formula & method & energy from the start [eV] \\
\hline
Si: silicon with 3 H added, structure cc6f25 & PBEsol & -0.09 \\